First-principles data

Ti$_2$GdLiO$_6$ [Cmc2$_1$] | a learned potential, harmonic, on a structure that the potential relaxed and DFT didn't | lowest Γ-point optical phonon frequency from a machine-learned potential (negative if imaginary) 77 cm⁻¹ | highest Γ-point phonon frequency without LO-TO splitting (machine-learning potential) 852 cm⁻¹ | MLIP-predicted frequency of the softest cell-doubling mode (negative for an unstable mode) 9 cm⁻¹ | imaginary soft-mode frequency from an ML potential (most negative value, 0 if none) 0 cm⁻¹ | maximum phonon frequency (machine-learning potential) 889 cm⁻¹ | ⟨ω$_{ph}$⟩ (ML potential) 368 cm⁻¹
TiAl$_2$CaBa$_2$B$_2$O$_{10}$F$_2$ [Amm2] | a learned potential, harmonic, on a structure that the potential relaxed and DFT didn't | lowest Γ-point optical phonon frequency from a machine-learned potential (negative if imaginary) 74 cm⁻¹ | highest Γ-point phonon frequency without LO-TO splitting (machine-learning potential) 1367 cm⁻¹ | MLIP-predicted frequency of the softest cell-doubling mode (negative for an unstable mode) -74 cm⁻¹ | imaginary soft-mode frequency from an ML potential (most negative value, 0 if none) -74 cm⁻¹ | maximum phonon frequency (machine-learning potential) 1407 cm⁻¹
CaTlF$_3$ [Imma] | a learned potential, harmonic, on a structure that the potential relaxed and DFT didn't | lowest Γ-point optical phonon frequency from a machine-learned potential (negative if imaginary) 18 cm⁻¹ | highest Γ-point phonon frequency without LO-TO splitting (machine-learning potential) 452 cm⁻¹ | MLIP-predicted frequency of the softest cell-doubling mode (negative for an unstable mode) -9 cm⁻¹ | imaginary soft-mode frequency from an ML potential (most negative value, 0 if none) -15 cm⁻¹ | maximum phonon frequency (machine-learning potential) 484 cm⁻¹
Sr4Ga11Ge12 [Pm-3n], element: Sr | a learned potential, harmonic, on a structure that the potential relaxed and DFT didn't | lowest Γ-point optical phonon frequency from a machine-learned potential (negative if imaginary) 21 cm⁻¹ | highest Γ-point phonon frequency without LO-TO splitting (machine-learning potential) 253 cm⁻¹ | MLIP-predicted frequency of the softest cell-doubling mode (negative for an unstable mode) 8 cm⁻¹ | imaginary soft-mode frequency from an ML potential (most negative value, 0 if none) 0 cm⁻¹ | maximum phonon frequency (machine-learning potential) 254 cm⁻¹ | ⟨ω$_{ph}$⟩ (ML potential) 137 cm⁻¹
BeCoGe [F$\bar{4}$3m] | a learned potential, harmonic, on a structure that the potential relaxed and DFT didn't | lowest Γ-point optical phonon frequency from a machine-learned potential (negative if imaginary) 261 cm⁻¹ | highest Γ-point phonon frequency without LO-TO splitting (machine-learning potential) 329 cm⁻¹ | MLIP-predicted frequency of the softest cell-doubling mode (negative for an unstable mode) -76 cm⁻¹ | imaginary soft-mode frequency from an ML potential (most negative value, 0 if none) -90 cm⁻¹ | maximum phonon frequency (machine-learning potential) 353 cm⁻¹
TiFe$_2$O$_5$ [C2/c] | a learned potential, harmonic, on a structure that the potential relaxed and DFT didn't | lowest Γ-point optical phonon frequency from a machine-learned potential (negative if imaginary) 85 cm⁻¹ | highest Γ-point phonon frequency without LO-TO splitting (machine-learning potential) 763 cm⁻¹ | MLIP-predicted frequency of the softest cell-doubling mode (negative for an unstable mode) 61 cm⁻¹ | imaginary soft-mode frequency from an ML potential (most negative value, 0 if none) 0 cm⁻¹ | maximum phonon frequency (machine-learning potential) 773 cm⁻¹ | ⟨ω$_{ph}$⟩ (ML potential) 373 cm⁻¹
Sr4Ga10Sn13 [I-43m], element: Sr | a learned potential, harmonic, on a structure that the potential relaxed and DFT didn't | lowest Γ-point optical phonon frequency from a machine-learned potential (negative if imaginary) 25 cm⁻¹ | highest Γ-point phonon frequency without LO-TO splitting (machine-learning potential) 226 cm⁻¹ | MLIP-predicted frequency of the softest cell-doubling mode (negative for an unstable mode) 11 cm⁻¹ | imaginary soft-mode frequency from an ML potential (most negative value, 0 if none) 0 cm⁻¹ | maximum phonon frequency (machine-learning potential) 226 cm⁻¹ | ⟨ω$_{ph}$⟩ (ML potential) 116 cm⁻¹
Pb$_2$CaSrO$_6$ [R3] | a learned potential, harmonic, on a structure that the potential relaxed and DFT didn't | lowest Γ-point optical phonon frequency from a machine-learned potential (negative if imaginary) 103 cm⁻¹ | highest Γ-point phonon frequency without LO-TO splitting (machine-learning potential) 583 cm⁻¹ | MLIP-predicted frequency of the softest cell-doubling mode (negative for an unstable mode) 45 cm⁻¹ | imaginary soft-mode frequency from an ML potential (most negative value, 0 if none) 0 cm⁻¹ | maximum phonon frequency (machine-learning potential) 598 cm⁻¹ | ⟨ω$_{ph}$⟩ (ML potential) 300 cm⁻¹
LiBiSe2 [Fd-3m], element: Li | a learned potential, harmonic, on a structure that the potential relaxed and DFT didn't | lowest Γ-point optical phonon frequency from a machine-learned potential (negative if imaginary) 30 cm⁻¹ | highest Γ-point phonon frequency without LO-TO splitting (machine-learning potential) 232 cm⁻¹ | MLIP-predicted frequency of the softest cell-doubling mode (negative for an unstable mode) 33 cm⁻¹ | imaginary soft-mode frequency from an ML potential (most negative value, 0 if none) 0 cm⁻¹ | maximum phonon frequency (machine-learning potential) 267 cm⁻¹ | ⟨ω$_{ph}$⟩ (ML potential) 124 cm⁻¹
Al$_2$AgNa$_5$F$_{12}$ [R3] | a learned potential, harmonic, on a structure that the potential relaxed and DFT didn't | lowest Γ-point optical phonon frequency from a machine-learned potential (negative if imaginary) 57 cm⁻¹ | highest Γ-point phonon frequency without LO-TO splitting (machine-learning potential) 682 cm⁻¹ | MLIP-predicted frequency of the softest cell-doubling mode (negative for an unstable mode) 41 cm⁻¹ | imaginary soft-mode frequency from an ML potential (most negative value, 0 if none) 0 cm⁻¹ | maximum phonon frequency (machine-learning potential) 687 cm⁻¹ | ⟨ω$_{ph}$⟩ (ML potential) 283 cm⁻¹
BSF$_7$ [F23] | a learned potential, harmonic, on a structure that the potential relaxed and DFT didn't | lowest Γ-point optical phonon frequency from a machine-learned potential (negative if imaginary) -18 cm⁻¹ | highest Γ-point phonon frequency without LO-TO splitting (machine-learning potential) 1308 cm⁻¹ | MLIP-predicted frequency of the softest cell-doubling mode (negative for an unstable mode) -18 cm⁻¹ | imaginary soft-mode frequency from an ML potential (most negative value, 0 if none) -18 cm⁻¹ | maximum phonon frequency (machine-learning potential) 1308 cm⁻¹
RhNa$_9$Si$_6$O$_{18}$ [R3c] | a learned potential, harmonic, on a structure that the potential relaxed and DFT didn't | lowest Γ-point optical phonon frequency from a machine-learned potential (negative if imaginary) 68 cm⁻¹ | highest Γ-point phonon frequency without LO-TO splitting (machine-learning potential) 1159 cm⁻¹ | MLIP-predicted frequency of the softest cell-doubling mode (negative for an unstable mode) 77 cm⁻¹ | imaginary soft-mode frequency from an ML potential (most negative value, 0 if none) 0 cm⁻¹ | maximum phonon frequency (machine-learning potential) 1159 cm⁻¹ | ⟨ω$_{ph}$⟩ (ML potential) 432 cm⁻¹